Calculated properties

ZrI2Cl (Ama2, orthorhombic) was studied in r²SCAN+D3(BJ) (remark: doubtful: the cell's symmetry or starting geometry may have kept it from a lower structure), where its density of states N(E) averaged over approximately EF ± 0.4 eV equals 0.505 states/eV per atom.
Within PBEsol, PtIn2 (Fm-3m) is found to have a density of states N(E) averaged over approximately EF ± 0.4 eV of 0.378 states/eV per atom, a VRH shear modulus G of 30.88 GPa, a Hill-averaged Young's modulus of 84.55 GPa, an elastic tensor component C11 of 145.2 GPa, an elastic tensor component C12 of 88.71 GPa and an elastic tensor component C44 of 32.79 GPa.
SnNi2Co2U (Imm2, orthorhombic) (superlattice period 1 + 1) was studied in OFR2, where its density of states N(E) averaged over approximately EF ± 0.4 eV equals 1.511 states/eV per atom.
Within r2SCAN, SnAg2AsP (P2/m, monoclinic) (superlattice period 1 + 1) (remark: doubtful: the k-mesh, or the interpolation on it, may be too coarse) is found to have a density of states N(E) averaged over approximately EF ± 0.4 eV of 0.367 states/eV per atom.